MgHfTaN3 [P-6m2] was studied in phonons alone in r2SCAN, at 300 K, where its mean free path of electrons at 300 K in r2SCAN equals 4.0 nm.